With r2SCAN+D3(BJ), we obtain for PbZnTe2 (R3m) (+1% biaxial strain in the (0001) plane) a lowest zone-center optical phonon frequency (negative if imaginary) of 24.89 cm^-1. With PET-OMat-S (machine-learned potential), we obtain for FeNi5Au2N2 (I4/mmm) a bulk modulus B of 189 GPa. With mBEEF, we obtain for ScBiGa2O6 (P-3) an orientationally averaged effective hole mass (harmonic average) of 2.668 m_0. Calculations on Hf5Mn4Cu (P4/mmm) (+2.4% uniaxial strain along [110]) with MACE-MPA-0 (machine-learned potential) yield an E(ε) − E(0) of 4.932 meV/atom and a uniaxial tensile stress (negative in compression) of 4.091 GPa. With DFT (r2SCAN), we obtain for titanium(II) selenide (TiSe) (Pnma) a d_max from Ti to its first coordination shell of 2.963 Å. Calculations on W3TiC2Ge2 (P3m1) with DFT-PBEsol yield a DOS within ~0.2 eV of EF of 0.381 states/eV per atom, a GH of 98.00 GPa, a VRH Young's modulus of 256.9 GPa, an elastic stiffness coefficient c11 of 323.3 GPa, an elastic stiffness coefficient c12 of 158.6 GPa and an elastic stiffness coefficient c13 of 189.6 GPa. Calculations on Ag6Cu (C2/m) (+5.4% shear strain between [100] and [010]) with GFN1-xTB (tight binding) yield an E(ε) − E(0) of 5.092 meV/atom and a shear stress τ of 1.685 GPa. Calculations on SrAuAs (P-6m2) (+2.4% biaxial strain in the (0001) plane, other dimensions held) with PET-OMat-S (machine-learned potential) yield an E(ε) − E(0) of 15.86 meV/atom and a half-trace of the in-plane stress tensor (compression negative) of 3.836 GPa. With HSE06+D3, we obtain for Ga7AlTe3Se5 (P3m1) a cell volume per atom of 27.2 Å^3/atom. With DFT-PBEsol, we obtain for Sc4InAl2N7 (R-3m) (at 3 GPa) a cell volume per atom of 10.4 Å^3/atom. Calculations on BaTa2As2O11 (R-3m) (+3% shear strain between [1-100] and [11-20]) with hybrid DFT (HSE06) yield a theoretical electronic band gap of 4.28 eV. Calculations on TlSe-type indium(II) telluride (+1.6% uniaxial strain along [001]) with hybrid DFT (HSE06) yield an E_onset (α = 10 μm⁻¹) of 1.932 eV, a reflectance at 589 nm of 39.68 %, an index of refraction at 589 nm of 4.322, a 589 nm extinction coefficient of 0.582, an index of refraction at 193 nm of 1.106 and a 193 nm extinction coefficient of 2.215.